Li2Cr(CO3)(PO4) in P21 / r2SCAN+U / free path beyond which half of the heat is carried at 300 K by the Boltzmann equation in r2SCAN+U: 20.8 nm / share of the heat-carrying phonons' scattering that is by four-phonon collisions at 300 K by the Boltzmann equation in r2SCAN+U: 16.2 %
CaCu$_{2}$O$_{2}$ in I4$_{1}$/amd, no. 141 / r2SCAN+rVV10 / net moment: 0.0 μB/atom
YRh2Si in P63/mmc / r2SCAN / density: 8.11 g/cm³ / energy above competing phases: 21 meV/atom / cohesive energy: 5.99 eV/atom / states at Fermi level: 0.34 per eV per atom
Tm$_{3}$Cu$_{4}$Si$_{4}$ in Immm, no. 71 / r2SCAN / shear modulus: 88 GPa / Young's modulus: 213 GPa
Ta$_{4}$MoMn in P4/mmm, no. 123 / r2SCAN, with independent particles / film's extinction coefficient k at 193 nm: 3.04 / film's refractive index n at 193 nm: 1.60
Hf$_{4}$AlC$_{2}$ in Cmcm, no. 63 / r2SCAN / phonon-limited resistivity at 300 K along the best direction in r2SCAN: 20.32 μΩ cm
pyrochlore Mn$_{2}$In$_{2}$O$_{7}$ / Boltzmann equation in r2SCAN / share of the lattice thermal conductivity that is tunnelling between modes at 300 K by the Boltzmann equation in r2SCAN: 27.26 % / mean width of the phonons, as a share of their frequency, at 300 K by the Boltzmann equation in r2SCAN: 4.79 %
Zr$_{3}$ON in R$\bar{3}$, no. 148 / Meep, on r2SCAN / contrast of the mask's dense lines: 96.4 % / mask's difference in best focus between two pitches: 7.0 nm
geikielite (MgTiO3) in R-3, gap: own / MPB, on r2SCAN / shortest wavelength at which a waveguide's dispersion is anomalous: 726 nm
Sc2TeO6 in P321, wavelength: 248, thickness: 2000, diameter: 50, bias: 3, gap: HSE06, bands: semilocal / a photodiode's simulation (drift-diffusion, with HSE06's gap and AMSET on r2SCAN's bands) / quantum efficiency at 248 nm: 0.00 % / bandwidth-efficiency product: 0.00 GHz
Zr$_{5}$C$_{3}$N$_{2}$ in R$\bar{3}$m, no. 166 / r2SCAN / density: 6.81 g/cm³ / energy above competing phases: 8 meV/atom / cohesive energy: 7.51 eV/atom / states at Fermi level: 0.21 per eV per atom
CdGa$_{4}$P$_{4}$S in R3m, no. 160, (11$\bar{2}$6) slab / r2SCAN+rVV10 / surface energy: 1.1 J/m2